Computed values

Calculations on KBiNb2O6 (Pmm2) with r2SCAN meta-GGA (remark: doubtful: it includes the strain energy of another functional's geometry) yield a formation energy of -2.34 eV per atom. With DFT (PBE), we obtain for Ti7NiSi8 (Cm) (-4.5% biaxial strain in (001), no Poisson relaxation) a mean distance to the nearest neighbour of 2.378 Å, a shortest distance from Si to its first shell of neighbours of 2.305 Å and a longest distance from Si to its first shell of neighbours of 2.850 Å.